Simulation summary

According to scalar-relativistic r2SCAN, an isolated pair of neutral Fe and Tc atoms (lowest electronic state found, spin-unrestricted) has a N_α − N_β at R = 0.25 Å of 1, a N_α − N_β at R = 0.3 Å of 1, a N_α − N_β at R = 0.35 Å of 1, a N_α − N_β at R = 0.4 Å of 1, a N_α − N_β at R = 0.45 Å of 1 and a N_α − N_β at R = 0.5 Å of 1.
According to DFT-r2SCAN, a free-standing 0.46 nm diameter [010] nanowire of PtSi (space group Pnma) (4 atoms per repeat, as Pt2Si2) (remark: the relaxation wasn't fully converged; magnetic here, unlike the bulk, perhaps spuriously) has a mean change in bond length after relaxation, relative to the as-cut structure of -4.1 % and a maximum transverse internuclear separation d_max in the wire of 3.1 Å.
According to optB88-vdW//rev-vdW-DF2, ring-opening reaction of cyclo[CCCHCHCHCH]* to adsorbed CCHCHCHCHC over Mo(110) (remark: the same calculation in rev-vdW-DF2 missed its lab check) has an activation barrier relative to the adsorbed reactant of 0.97 eV.
According to PBEsol ΔSCF on r2SCAN geometries, an O atom (bonded to 4 Hf at 2.12 to 2.31 Å; 4.3 Å into the monoclinic HfO2(010) from the electrode's outer plane) in a stack of monoclinic HfO2(010) between Mo(110) electrodes with 5.6 more O per nm² (remark: atoms' shifts narrowly missed their lab check; one small model of the interface; the shift's zero is unsure by a few tenths of an eV) has an oxygen 1s binding energy minus its average over the monoclinic HfO2(010) region 3 to 5.5 Å away from the metal of 0.32 eV, an O 1s initial-state shift with respect to the average binding energy in monoclinic HfO2(010) at 3–5.5 Å from the metal of 0.37 eV and a contribution of final-state effects to the oxygen 1s core-level shift, measured from the mean line of atoms lying 3 to 5.5 Å from the metal in monoclinic HfO2(010) of -0.05 eV.
At the rev-vdW-DF2 level, NCCN adsorbed on Ru(10-15) (remark: this method missed its lab check) shows an E_form (ref. NH3(g), CH4(g), H2(g)) of 3.41 eV.
At the PBE0-D3(BJ)//ωB97X-D3(BJ) level, gaseous IrCp(C2H4)(CO) (name: carbonyl(cyclopentadienyl)(ethylene)iridium) (remark: not checked against measurements) shows an ionisation energy (vertical) of 7.54 eV and an adiabatic ionisation potential (AIP) of 7.21 eV.
According to DFT-HSE06, Li(i) in quartz (SiO2) (space group P3221) (charge 0, spin 1/2, about C1 symmetry, nucleus: Li with 4 O at 1.82 to 2.03 Å and 1 Si at 2.58 Å, part of the defect, 2.68 Å from the atom with the most spin) (remark: this charge is never the stable one; its structure isn't quite that of the measured centre) has an isotropic HFCC of ⁷Li of 2.72 MHz, a lithium-7 axial hyperfine parameter (A∥ − a_iso)/2 of 0.85 MHz, a ⁷Li quadrupolar coupling constant C_Q of -0.12 MHz and an atomic spin population (Voronoi partitioning) of 0.006 electrons.
At the DFT-PBEsol level, the step edge parallel to [1-11] between (110) terraces of Ta (space group Im-3m) (unreconstructed, one layer high, from the vicinal (3 2 -1) surface with terraces 6.7 Å wide) (remark: such dipoles came out smaller than the few measured ones) shows a step dipole per period along the edge (positive values lower the work function) of 0.330 D.